We ran HSE06 on the Au_i defect in α-As2Se3 and found that its closest gold–selenium distance, charge state +3 is 2.52 angstrom, its closest gold–arsenic distance, charge state +1 is 2.43 angstrom and its closest gold–arsenic distance, charge state -1 is 2.44 angstrom.